With DFT-r2SCAN, we obtain for Sr5Al5Si (P-6m2) an electrical resistivity of a square nanowire 8 nm wide at 300 K (r2SCAN, with any SOC correction) of 94.7 μΩ·cm, a Drude relaxation time at 300 K of 11.8 fs, an electrical resistivity due to phonon scattering at 77 K in the Ziman approximation, using r2SCAN with any correction for spin-orbit interaction of 10.38 μΩ·cm, a ħω_p (r²SCAN) of 2.47 eV, a temperature coefficient of the phonon-limited resistivity at 300 K (r2SCAN, with any spin-orbit correction) of 0.366 % per K and a ρ_max/ρ_min over directions (r2SCAN, SOC-corrected where applicable) of 1.24.
Calculations on intermetallic ScZnIn (No. 189) (spin-orbit: if heavy) with DFT-r2SCAN yield an electrical resistivity of a square nanowire 8 nm wide at 300 K (r2SCAN, with any SOC correction) of 55.7 μΩ·cm.
Calculations on scandium copper oxide (Sc3CuO) (No. 63) with DFT-r2SCAN yield an electrical resistivity of a square nanowire 8 nm wide at 300 K (r2SCAN, with any SOC correction) of 82.2 μΩ·cm, an electron Drude lifetime τD at T = 300 K from r2SCAN, with spin–orbit correction if any of 8.4 fs, a phonon contribution to the electrical resistivity at 77 K (Ziman formula) of 13.49 μΩ·cm, a plasma energy ħω_p calculated with r2SCAN, including any SOC shift of 2.35 eV, a temperature coefficient of the phonon-limited resistivity at 300 K (r2SCAN, with any spin-orbit correction) of 0.380 % per K and a ρ_max/ρ_min over directions (r2SCAN, SOC-corrected where applicable) of 3.73.
Calculations on palladium selenide (Pd3Se4) (No. 166) with DFT-r2SCAN yield an electrical resistivity of a square nanowire 8 nm wide at 300 K (r2SCAN, with any SOC correction) of 33.9 μΩ·cm, a Drude relaxation time at 300 K of 11.4 fs, an electrical resistivity due to phonon scattering at 77 K in the Ziman approximation, using r2SCAN with any correction for spin-orbit interaction of 4.37 μΩ·cm, a ħω_p (r²SCAN) of 4.30 eV, a temperature coefficient of the phonon-limited resistivity at 300 K (r2SCAN, with any spin-orbit correction) of 0.352 % per K and a ρ_max/ρ_min over directions (r2SCAN, SOC-corrected where applicable) of 2.65.
With DFT-r2SCAN, we obtain for lanthanum gallium germanide (La3Ga4Ge4) (No. 10) an electrical resistivity of a square nanowire 8 nm wide at 300 K (r2SCAN, with any SOC correction) of 79.9 μΩ·cm, an electron Drude lifetime τD at T = 300 K from r2SCAN, with spin–orbit correction if any of 20.2 fs, an electrical resistivity due to phonon scattering at 77 K in the Ziman approximation, using r2SCAN with any correction for spin-orbit interaction of 7.44 μΩ·cm, a ħω_p (r²SCAN) of 2.45 eV, a temperature coefficient of the phonon-limited resistivity at 300 K (r2SCAN, with any spin-orbit correction) of 0.351 % per K and a ρ_max/ρ_min over directions (r2SCAN, SOC-corrected where applicable) of 3.49.
With DFT-r2SCAN, we obtain for antiperovskite InLa3O (spin-orbit: if heavy) an electrical resistivity of a square nanowire 8 nm wide at 300 K (r2SCAN, with any SOC correction) of 37.9 μΩ·cm.
With DFT-r2SCAN, we obtain for C2N3Sc8 (No. 12) an electrical resistivity of a square nanowire 8 nm wide at 300 K (r2SCAN, with any SOC correction) of 48.8 μΩ·cm, an electron Drude lifetime τD at T = 300 K from r2SCAN, with spin–orbit correction if any of 31.2 fs, a phonon contribution to the electrical resistivity at 77 K (Ziman formula) of 1.55 μΩ·cm, a plasma energy ħω_p calculated with r2SCAN, including any SOC shift of 2.23 eV, a temperature coefficient of the phonon-limited resistivity at 300 K (r2SCAN, with any spin-orbit correction) of 0.475 % per K and a ρ_max/ρ_min over directions (r2SCAN, SOC-corrected where applicable) of 2.45.
With DFT-r2SCAN, we obtain for Li4Cu2Ag3 (P-1) an electrical resistivity of a square nanowire 8 nm wide at 300 K (r2SCAN, with any SOC correction) of 22.0 μΩ·cm, a Drude relaxation time at 300 K of 13.6 fs, an electrical resistivity due to phonon scattering at 77 K in the Ziman approximation, using r2SCAN with any correction for spin-orbit interaction of 1.41 μΩ·cm, a ħω_p (r²SCAN) of 6.44 eV, a temperature coefficient of the phonon-limited resistivity at 300 K (r2SCAN, with any spin-orbit correction) of 0.372 % per K and a ρ_max/ρ_min over directions (r2SCAN, SOC-corrected where applicable) of 1.56.